Relaxed structures from a DFT study of In on B's site at the B core of the 90° Shockley partial in BAs (F-43m)

They can include metastable forms and reference structures, such as a clean host or a free molecule. Learned potentials proposed many of the starting structures, and made any amorphous part.

The defect in the dipole's cell (As288B287In, charge +1, net moment 1 μB), relaxed in r2SCAN:
576
Lattice="16.5858 -16.6472 0.0114 18.557 16.6472 -0.0169 0 0 13.5337" pbc="T T T"
As 17.326 -14.206 0.022
B 19.239 -13.497 0.02
As 13.288 -11.445 0.019
As 19.153 -11.426 0.015
B 15.241 -10.74 0.019
B 21.07 -10.707 0.009
As 9.281 -8.681 0.02
As 15.206 -8.658 0.015
As 21.041 -8.653 0.008
B 17.165 -7.968 0.013
As 17.185 -5.891 0.012
As 22.988 -5.917 0.004
B 24.932 -5.26 0.02
B 7.249 -5.174 0.01
B 13.274 -5.175 0.007
B 19.148 -5.204 0.008
As 24.965 -3.209 0.031
As 7.182 -3.083 0.009
As 19.233 -3.13 0.008
B 3.161 -2.434 0.004
B 21.202 -2.45 0
As 15.599 -0.335 0.011
B 0.977 0.354 0.03
B 17.577 0.355 -0.001
As 17.805 2.427 0.004
As 29.997 2.376 0.018
As 6.489 2.487 0.001
As 12.093 2.581 0.005
B 25.825 3.013 0.036
B 19.791 3.119 0.004
B 31.939 3.126 0.011
B 14.025 3.195 0
As 25.848 5.131 0.018
As 14.086 5.24 0.003
As 19.892 5.193 0.005
B 27.839 5.843 0.007
B 16.027 5.91 0.003
B 21.873 5.873 0.009
As 10.251 7.985 -0.01
As 16.051 7.967 0.004
As 21.901 7.959 0.007
B 12.19 8.642 0.013
B 17.989 8.66 0.002
B 23.87 8.651 0.012
As 12.179 10.679 0.031
As 17.964 10.729 0
As 23.848 10.748 0.004
B 14.099 11.375 -0.005
B 19.897 11.429 -0.002
As 19.8 13.505 -0.011
B 15.932 14.179 -0.008
B 26.904 -2.583 0.109
As 2.974 -0.342 0.059
B 6.745 0.388 0.072
B 11.654 0.602 0.246
As 27.211 -0.588 0.412
B 9.999 0.644 0.879
As 10.44 -3.044 1.379
As 29.487 -0.556 1.545
As 9.336 2.62 1.495
B 10.292 -5.144 1.638
B 12.452 -2.338 1.649
B 7.361 5.966 1.641
As 14.407 -14.215 1.711
B 16.334 -13.502 1.713
As 16.238 -11.43 1.709
As 22.039 -11.401 1.691
B 12.258 -10.785 1.71
B 18.174 -10.733 1.706
As 12.239 -8.674 1.702
As 18.139 -8.662 1.703
As 23.931 -8.648 1.679
B 8.287 -7.964 1.713
B 14.215 -7.97 1.708
B 20.081 -7.965 1.7
B 25.874 -8.003 1.694
As 25.872 -5.974 1.705
As 14.236 -5.875 1.707
As 20.098 -5.9 1.7
As 8.276 -5.835 1.701
B 16.219 -5.194 1.705
B 22.046 -5.22 1.696
As 22.115 -3.153 1.698
As 4.156 -3.116 1.686
As 16.308 -3.113 1.706
B 29.697 -2.582 1.697
B 24.065 -2.492 1.714
B 6.077 -2.388 1.693
B 18.295 -2.427 1.7
As 18.491 -0.353 1.689
As 24.239 -0.409 1.683
As 12.766 -0.257 1.736
B 20.491 0.341 1.666
B 33.226 0.346 1.684
B 14.725 0.378 1.712
As 20.749 2.41 1.689
As 3.636 2.451 1.704
As 14.921 2.455 1.695
B 28.872 2.982 1.706
B 16.879 3.132 1.697
B 22.783 3.073 1.692
B 5.516 3.189 1.683
B 11.208 3.325 1.673
As 28.828 5.12 1.698
As 16.971 5.202 1.695
As 22.857 5.163 1.697
As 11.213 5.33 1.687
B 24.859 5.829 1.718
B 13.153 5.946 1.695
B 18.929 5.89 1.696
As 24.87 7.948 1.705
As 13.16 7.981 1.703
As 18.958 7.964 1.695
B 15.09 8.661 1.697
B 20.913 8.653 1.696
As 15.067 10.714 1.697
As 20.887 10.735 1.693
B 16.986 11.419 1.693
B 22.835 11.441 1.692
As 16.906 13.486 1.687
B 18.812 14.199 1.689
As 18.609 16.29 1.697
B 27.801 -5.32 1.754
As 27.796 -3.292 1.799
B 3.949 0.372 1.764
As 26.74 2.313 1.777
As 6.009 -0.284 1.854
B 26.194 0.283 1.94
As 9.972 0.138 2.926
B 8.35 3.279 3.241
As 32.273 -0.384 3.344
B 23.306 0.304 3.344
B 30.233 0.31 3.317
As 8.33 5.307 3.316
As 17.33 -14.205 3.404
B 19.241 -13.494 3.405
As 13.283 -11.451 3.399
As 19.152 -11.428 3.397
B 15.238 -10.745 3.398
B 21.072 -10.724 3.39
As 9.278 -8.681 3.402
As 15.205 -8.663 3.397
As 21.038 -8.667 3.389
B 11.251 -7.954 3.39
B 17.164 -7.971 3.394
B 22.969 -7.982 3.376
As 17.185 -5.894 3.394
As 22.973 -5.943 3.386
As 11.263 -5.832 3.377
B 24.913 -5.318 3.391
B 7.226 -5.19 3.408
B 13.259 -5.158 3.4
B 19.146 -5.204 3.391
As 24.928 -3.299 3.397
As 30.634 -3.209 3.408
As 6.908 -3.116 3.42
As 13.32 -3.061 3.408
As 19.23 -3.132 3.389
B 3.163 -2.437 3.405
B 15.351 -2.404 3.403
B 21.191 -2.446 3.385
In 9.2 -2.202 3.354
As 21.355 -0.371 3.37
As 2.959 -0.344 3.415
As 15.565 -0.33 3.434
B 0.986 0.355 3.391
B 17.574 0.354 3.406
B 11.888 0.492 3.422
As 17.806 2.425 3.391
As 23.717 2.363 3.414
As 29.966 2.384 3.378
As 6.47 2.542 3.383
As 12.09 2.552 3.368
B 19.794 3.112 3.385
B 31.926 3.116 3.379
B 14.021 3.182 3.388
As 25.843 5.126 3.436
As 14.084 5.235 3.387
As 19.89 5.187 3.386
B 27.839 5.838 3.398
B 16.026 5.904 3.387
B 21.87 5.864 3.388
B 10.253 5.97 3.374
As 21.893 7.948 3.387
As 10.251 7.997 3.386
As 16.049 7.963 3.387
B 12.194 8.639 3.4
B 23.859 8.635 3.393
B 17.988 8.656 3.388
As 12.185 10.672 3.421
As 17.962 10.726 3.385
As 23.829 10.725 3.389
B 14.097 11.384 3.396
B 19.895 11.424 3.386
As 19.802 13.499 3.383
B 15.929 14.18 3.378
B 26.824 -2.595 3.507
B 25.815 3.007 3.478
B 6.927 0.534 3.672
As 26.514 -0.592 3.812
B 8.577 0.581 4.368
As 24.227 -0.566 4.929
As 9.199 2.558 4.939
B 33.216 0.345 5.048
B 7.369 5.956 5.031
As 14.392 -14.219 5.09
B 16.326 -13.508 5.094
As 16.233 -11.435 5.092
As 22.039 -11.394 5.087
B 12.283 -10.753 5.09
B 18.17 -10.738 5.089
As 12.255 -8.659 5.084
As 18.134 -8.667 5.087
As 23.935 -8.65 5.064
B 8.283 -7.975 5.097
B 14.223 -7.962 5.087
B 20.075 -7.975 5.081
B 25.872 -7.987 5.087
As 25.872 -5.956 5.096
As 8.275 -5.853 5.099
As 14.243 -5.874 5.086
As 20.089 -5.914 5.082
B 27.806 -5.306 5.124
B 10.293 -5.184 5.112
B 16.225 -5.194 5.085
B 22.032 -5.243 5.076
As 22.084 -3.194 5.077
As 4.131 -3.139 5.129
As 16.316 -3.116 5.087
B 24.023 -2.579 5.073
B 29.656 -2.506 5.088
B 6.03 -2.399 5.144
B 18.302 -2.426 5.081
As 18.501 -0.352 5.09
As 29.477 -0.412 5.056
B 20.479 0.346 5.071
B 3.839 0.37 5.118
B 14.593 0.378 5.141
As 14.901 2.449 5.091
As 20.735 2.416 5.083
As 3.636 2.458 5.086
B 16.871 3.124 5.083
B 22.752 3.094 5.085
B 28.954 3.086 5.097
B 5.526 3.205 5.084
B 11.145 3.188 5.057
As 16.967 5.198 5.081
As 22.846 5.176 5.086
As 28.879 5.173 5.085
As 11.181 5.25 5.064
B 13.128 5.907 5.08
B 18.927 5.884 5.08
B 24.844 5.85 5.104
As 13.146 7.956 5.088
As 18.956 7.958 5.08
As 24.863 7.955 5.09
B 15.084 8.64 5.08
B 20.911 8.644 5.082
As 15.067 10.694 5.079
As 20.881 10.725 5.081
B 16.984 11.416 5.077
B 22.825 11.425 5.088
As 16.909 13.488 5.073
B 18.818 14.199 5.077
As 18.622 16.291 5.061
As 27.794 -3.274 5.16
B 12.403 -2.349 5.162
As 5.787 -0.298 5.166
As 12.51 -0.245 5.238
As 26.987 2.347 5.166
As 10.431 -3.105 5.29
B 27.529 0.306 5.327
As 8.693 -0.275 6.414
As 21.435 -0.38 6.728
As 32.351 -0.377 6.75
B 23.486 0.304 6.7
B 30.411 0.305 6.717
As 23.756 2.371 6.746
B 8.347 3.266 6.668
As 8.322 5.294 6.718
As 17.327 -14.206 6.789
B 19.241 -13.497 6.787
As 13.288 -11.445 6.785
As 19.154 -11.427 6.781
B 15.24 -10.74 6.785
B 21.071 -10.708 6.774
As 9.281 -8.686 6.791
As 15.206 -8.658 6.782
As 21.042 -8.653 6.773
B 11.264 -7.992 6.788
B 17.164 -7.968 6.78
B 22.976 -7.964 6.759
As 11.285 -5.9 6.782
As 17.185 -5.892 6.779
As 22.987 -5.917 6.769
B 24.932 -5.26 6.786
B 7.245 -5.182 6.79
B 13.275 -5.18 6.782
B 19.148 -5.204 6.775
As 24.965 -3.209 6.796
As 30.634 -3.225 6.764
As 7.176 -3.091 6.784
As 13.395 -3.086 6.802
As 19.232 -3.13 6.775
B 21.202 -2.45 6.766
B 3.159 -2.435 6.817
B 9.153 -2.356 6.755
B 15.391 -2.413 6.79
As 2.977 -0.341 6.831
As 15.588 -0.337 6.789
B 0.979 0.355 6.799
B 6.749 0.386 6.83
B 17.57 0.354 6.77
As 17.802 2.425 6.776
As 29.997 2.376 6.784
As 6.494 2.484 6.767
As 12.075 2.562 6.792
B 25.824 3.012 6.804
B 19.789 3.117 6.773
B 31.938 3.126 6.778
B 14.011 3.184 6.774
As 25.848 5.129 6.786
As 14.081 5.233 6.776
As 19.89 5.192 6.774
B 27.839 5.84 6.775
B 16.022 5.905 6.772
B 21.871 5.871 6.778
B 10.25 5.951 6.752
As 10.25 7.982 6.76
As 16.049 7.964 6.774
As 21.899 7.956 6.776
B 12.189 8.64 6.782
B 23.868 8.647 6.782
B 17.987 8.657 6.772
As 12.179 10.678 6.799
As 17.963 10.727 6.772
As 23.845 10.743 6.778
B 14.099 11.374 6.764
B 19.896 11.427 6.775
As 19.798 13.504 6.784
B 15.931 14.179 6.762
B 26.904 -2.582 6.875
B 11.616 0.578 7.058
As 27.211 -0.588 7.178
B 9.962 0.571 7.759
As 29.487 -0.556 8.312
As 9.333 2.547 8.293
As 23.93 -8.647 8.444
B 10.281 -5.138 8.431
As 10.305 -3.013 8.409
As 24.24 -0.409 8.449
B 20.492 0.342 8.433
B 5.518 3.191 8.449
B 11.183 3.313 8.449
B 7.361 5.971 8.409
As 14.408 -14.216 8.478
B 16.335 -13.502 8.48
As 16.239 -11.431 8.475
As 22.04 -11.399 8.456
B 12.261 -10.794 8.481
B 18.175 -10.734 8.472
As 12.244 -8.689 8.478
As 18.14 -8.663 8.469
B 8.288 -7.97 8.482
B 14.217 -7.975 8.477
B 20.081 -7.966 8.466
B 25.872 -8.001 8.461
As 25.871 -5.974 8.471
As 14.24 -5.879 8.478
As 20.099 -5.901 8.466
As 8.287 -5.846 8.473
B 27.8 -5.319 8.521
B 16.223 -5.196 8.475
B 22.047 -5.219 8.462
As 22.117 -3.153 8.463
As 4.225 -3.107 8.491
As 16.321 -3.115 8.482
B 29.695 -2.582 8.463
B 24.066 -2.492 8.48
B 6.187 -2.371 8.504
B 12.401 -2.35 8.456
B 18.303 -2.428 8.47
As 18.493 -0.353 8.456
As 12.741 -0.278 8.53
B 33.226 0.346 8.452
B 3.961 0.373 8.53
B 14.707 0.37 8.489
As 26.74 2.312 8.544
As 14.909 2.445 8.468
As 20.75 2.41 8.457
As 3.64 2.452 8.471
B 28.872 2.98 8.473
B 16.87 3.128 8.467
B 22.784 3.074 8.46
As 28.829 5.116 8.465
As 16.967 5.199 8.464
As 22.859 5.165 8.465
As 11.206 5.315 8.458
B 24.859 5.83 8.486
B 13.143 5.939 8.464
B 18.928 5.891 8.464
As 24.874 7.95 8.473
As 13.157 7.975 8.472
As 18.961 7.966 8.464
B 15.086 8.657 8.465
B 20.919 8.66 8.465
As 15.065 10.711 8.465
As 20.899 10.742 8.465
B 16.983 11.418 8.462
B 22.852 11.452 8.468
As 16.901 13.485 8.46
B 18.805 14.198 8.467
As 18.61 16.289 8.465
As 27.794 -3.292 8.565
As 6.034 -0.271 8.626
B 26.194 0.283 8.706
As 9.855 -0.234 9.795
B 8.348 3.282 10.008
B 22.967 -7.979 10.141
As 11.263 -5.844 10.144
B 9.404 -2.295 10.069
As 21.358 -0.371 10.137
As 32.272 -0.384 10.11
B 23.308 0.304 10.111
B 30.232 0.31 10.084
As 29.966 2.383 10.145
As 12.035 2.49 10.134
B 31.928 3.112 10.146
As 8.33 5.304 10.077
B 10.249 5.975 10.14
As 19.814 13.5 10.149
B 15.922 14.18 10.145
As 17.332 -14.206 10.17
B 19.242 -13.493 10.171
As 13.286 -11.458 10.167
As 19.152 -11.428 10.163
B 15.239 -10.748 10.166
B 21.072 -10.723 10.155
As 9.28 -8.687 10.17
As 15.209 -8.666 10.164
As 21.039 -8.667 10.155
B 11.254 -7.964 10.159
B 17.167 -7.973 10.162
As 17.189 -5.898 10.161
As 22.972 -5.941 10.152
B 24.913 -5.317 10.157
B 13.259 -5.161 10.168
B 19.15 -5.206 10.158
B 7.303 -5.114 10.171
As 24.928 -3.298 10.164
As 30.629 -3.209 10.175
As 13.326 -3.062 10.175
As 19.24 -3.133 10.156
As 7.29 -2.977 10.167
B 3.185 -2.436 10.171
B 15.359 -2.405 10.17
B 21.198 -2.447 10.152
As 2.968 -0.343 10.18
As 15.571 -0.331 10.201
B 0.991 0.355 10.157
B 11.8 0.406 10.2
B 17.578 0.355 10.172
As 17.808 2.427 10.156
As 23.719 2.363 10.181
As 6.469 2.556 10.155
B 25.815 3.006 10.245
B 13.984 3.148 10.155
B 19.798 3.116 10.151
As 25.844 5.125 10.203
As 14.067 5.213 10.153
As 19.896 5.195 10.153
B 27.84 5.834 10.166
B 16.015 5.893 10.154
B 21.88 5.877 10.155
As 10.249 7.998 10.152
As 16.045 7.956 10.154
As 21.911 7.969 10.154
B 12.191 8.641 10.167
B 17.985 8.654 10.155
B 23.887 8.67 10.16
As 12.184 10.672 10.188
As 17.964 10.725 10.152
As 23.879 10.782 10.155
B 14.095 11.384 10.163
B 19.898 11.426 10.153
B 26.824 -2.594 10.274
B 6.922 0.561 10.45
As 26.515 -0.592 10.578
B 8.568 0.563 11.155
As 24.228 -0.566 11.696
As 9.193 2.532 11.684
As 12.258 -8.666 11.846
As 23.934 -8.646 11.829
B 20.076 -7.975 11.849
As 20.09 -5.915 11.85
B 22.033 -5.243 11.844
B 10.275 -5.131 11.835
As 22.086 -3.194 11.845
As 16.33 -3.118 11.845
As 10.297 -3.004 11.778
B 24.024 -2.579 11.841
B 18.311 -2.426 11.845
As 29.477 -0.412 11.823
B 20.483 0.347 11.836
B 33.216 0.345 11.813
As 20.738 2.418 11.848
B 16.871 3.125 11.845
B 11.134 3.19 11.818
As 11.178 5.246 11.824
As 16.968 5.199 11.845
B 13.123 5.907 11.845
B 18.93 5.888 11.845
B 7.365 5.963 11.788
As 18.962 7.963 11.845
B 15.082 8.64 11.845
B 20.918 8.654 11.846
As 15.066 10.693 11.844
As 20.895 10.736 11.842
B 16.982 11.416 11.841
B 22.846 11.441 11.843
As 16.905 13.488 11.834
B 18.813 14.198 11.833
As 18.623 16.29 11.825
As 14.393 -14.22 11.857
B 16.326 -13.509 11.861
As 16.234 -11.435 11.859
As 22.037 -11.39 11.855
B 12.285 -10.758 11.856
B 18.171 -10.738 11.856
As 18.136 -8.668 11.855
B 8.287 -7.971 11.861
B 14.225 -7.964 11.853
B 25.871 -7.984 11.852
As 25.871 -5.954 11.863
As 14.247 -5.876 11.85
As 8.288 -5.848 11.856
B 27.805 -5.304 11.89
B 16.229 -5.195 11.851
As 27.793 -3.273 11.927
As 4.207 -3.125 11.854
B 29.654 -2.506 11.855
B 6.147 -2.372 11.855
B 12.355 -2.341 11.883
As 18.508 -0.351 11.854
As 5.796 -0.288 11.933
B 3.841 0.369 11.886
B 14.6 0.378 11.902
As 26.987 2.347 11.933
As 14.9 2.447 11.851
As 3.635 2.458 11.853
B 22.754 3.097 11.85
B 28.954 3.085 11.864
B 5.519 3.211 11.851
As 22.849 5.179 11.851
As 28.88 5.172 11.853
B 24.846 5.855 11.869
As 13.145 7.955 11.853
As 24.87 7.962 11.856
As 12.525 -0.25 11.988
B 27.529 0.306 12.094
As 8.683 -0.255 13.152
B 9.151 -2.332 13.377
B 8.331 3.282 13.396
B 11.262 -7.981 13.532
B 22.977 -7.966 13.526
As 11.281 -5.879 13.51
As 30.635 -3.224 13.529
As 13.394 -3.083 13.522
B 15.393 -2.412 13.529
As 21.435 -0.38 13.495
As 32.352 -0.377 13.516
B 23.486 0.304 13.467
B 30.411 0.305 13.484
As 23.756 2.371 13.512
As 8.319 5.306 13.476
B 10.25 5.955 13.513
